non-crystalline InGaZnO4 formed by cooling at 3 kelvin per picosecond, O atom (bonded to 1 Ga and 2 Zn at 1.79 to 1.95 Å), quenched, defect-free, sample ID 5 by r²SCAN with semicore states (remark: such values missed their lab check; a learned potential made the glass) -> ¹⁷O quadrupolar coupling constant C_Q 4.78 MHz